r2SCAN predicts that NbTa3Li4O12 (R3) has a ΔE(VB1–VB2) of 0.00 eV.

r2SCAN+rVV10 predicts that TlNaRb2Cl6 (P21/c) has a distance between the nearest thallium and chlorine atoms of 2.59 Å, a distance between the nearest sodium and chlorine atoms of 2.73 Å and a distance between the nearest rubidium and chlorine atoms of 3.27 Å.

r2SCAN predicts that CuTa5S (F-43m) has a plasma energy ħω_p of 1.47 eV, a root-mean-square Fermi velocity of 2.00 ×10⁵ m/s and a ρλ of 47.2 ×10⁻¹⁶ Ω m².

r2SCAN+rVV10 gives InCdF3 (C2/m) an electron effective mass parallel to the layers of 0.58 mₑ, an electron density-of-states effective mass of 0.88 mₑ, a NC (300 K) of 2.1e+19 cm⁻³, an energy offset of the second conduction band from the first of 1.27 eV, an effective mass of holes of 0.82 mₑ and a hole eff. mass (in-plane) of 0.57 mₑ.

r2SCAN predicts that CuHoGe (P63mc) has a plasma energy ħω_p of 2.07 eV, a root-mean-square Fermi velocity of 4.78 ×10⁵ m/s, a ρλ of 60.4 ×10⁻¹⁶ Ω m², a lowest plasma frequency ωp of 1.32 eV, a maximum plasma frequency of 2.35 eV and a ρ0λ along the best axis of 48.0 ×10⁻¹⁶ Ω m².

r2SCAN predicts that CaPO3 (P21/c) has a bulk modulus K of 34 GPa.

r2SCAN shifted to the HSE06 gap gives hardystonite (ZnCa2Si2O7) an E_onset (direct absorption, α = 1/μm) of 6.34 eV, a computed absorption edge offset above Eg of 0.42 eV, an E_onset (direct absorption, α = 10/μm) of 7.43 eV, a linear absorption coefficient (direct transitions, 589 nm) of 0.00 per μm and a limiting efficiency of a 0.5-micrometre-thick solar cell based on the direct absorption spectrum of 0.0 %.

r2SCAN predicts that ordered Ta0.5Nb0.5Rh (P4/mmm) has a formation energy per atom of -0.48 eV/atom.

r2SCAN shifted to the HSE06 gap gives AlNaAs2O7 (P21/c) a refractive index at 589 nm for light polarized at 6° to a of 1.72, a refractive index nb at 589 nm of 1.73 and a refractive index approximately perpendicular to (001) at a wavelength of 589 nm of 1.73.

r2SCAN predicts that InRh2Y (P4/mmm) has a plasma energy ħω_p of 2.73 eV, a root-mean-square Fermi velocity of 5.86 ×10⁵ m/s, a ρλ of 40.9 ×10⁻¹⁶ Ω m², a lowest plasma frequency ωp of 2.50 eV, a maximum plasma frequency of 3.13 eV and a ρ0λ along the best axis of 29.0 ×10⁻¹⁶ Ω m².

r2SCAN predicts that PdBa2F6 (Cmce) has a number of electrons in occupied 5p states per Ba atom of 5.9, an occupied Ba 5p band center relative to the valence band maximum of -10.62 eV, a number of electrons in occupied 4d states per Pd atom of 8.4, an occupied Pd 4d band center relative to the valence band maximum of -1.13 eV, a number of electrons in occupied 2p states per F atom of 5.7 and an occupied F 2p band center relative to the valence band maximum of -3.61 eV.

r2SCAN gives Pt2Pd6Fe (P42/mnm) a local magnetic moment on Fe of 3.57 Bohr magnetons and a local magnetic moment on Pt of 0.45 Bohr magnetons.